Calculated properties

Q: What does HSE06 on r²SCAN geometries give for a Ga atom (neighbours O at 1.83, 1.86 and 1.87 Å; H at 1.63 Å; nearest metal Ga at 3.09 Å; 1.63 Å from the defect) at interstitial H (charge -1; as H on metal; nearest metals Ga at 1.6 Å, Ga at 1.8 Å, Ga at 3.3 Å, Ga at 3.3 Å and Ga at 3.4 Å) in Ga2O3 with an amorphous structure (remark: such values missed their lab check; a learned potential made the glass; usually not the lowest form at this charge)?
A: The quadrupole interaction constant C_Q of the ⁷¹Ga nucleus is 14.8 MHz and the quadrupolar asymmetry is 0.45.

Task: estimate the LAK on r²SCAN geometries result for a Ga atom (bonded to 4 O; 3.85 Å from the defect) at an O vacancy (charge 0; the missing O was bonded to 2 Ga and 1 Zn; nearest metals Ga at 1.7 Å, Zn at 1.7 Å, Ga at 2.4 Å, Ga at 3.2 Å and Ga at 3.5 Å) in amorphous ternary oxide containing gallium and zinc in a mole ratio of 2 to 1 (remark: such values missed their lab check; a learned potential made the glass).
Answer: quadrupole interaction constant C_Q of the ⁷¹Ga nucleus -11.6 MHz